We ran PBEsol on MgBe3Se4 in P-43m (+3% biaxial strain in the (001) plane, other dimensions held) and found that its hole effective mass (harmonic mean over directions) is 0.467 m_e, its strain energy is 15.40 meV per atom and its average in-plane normal stress (+ tensile, − compressive) is 4.134 GPa.

We ran r2SCAN+D3(BJ) on SiCl4 in I-43m (at 1.5 GPa) and found that its hole effective mass (harmonic mean over directions) is 1.559 m_e and its median optical transition energy E_med is 10.85 eV.

We ran PBEsol on KRb3Na2Ir2Br12 in Cm (remark: doubtful) and found that its hole effective mass (harmonic mean over directions) is 2.472 m_e.

We ran HSE06+D3 on C6H14Se5 in C2 (at 3 GPa) (remark: doubtful) and found that its hole effective mass (harmonic mean over directions) is 1.271 m_e.